Calculated properties

| formula | system | functional | remark | vertical level above valence band of amorphous ZrO2 (charge -2 to -1) [eV] | relaxation energy after the vertical transition (charge -2 to -1) [eV] | mass-weighted displacement ΔQ between the charge states (-1/-2) [amu^½ Å] |
|---|---|---|---|---|---|---|
| V_O defect in the interface region of a-ZrO$_2$ on a-Al$_2$O$_3$ | layer: amorphous Al$_2$O$_3$, distance from interface 1: 0.1 Å, bonded atoms: 1 Al + 2 Zr | HSE06 | one site in one model; one charge is only metastable; the glass itself may hold the carrier; this method missed its lab check; includes rebonding | 4.34 | 0.75 | 2.8 |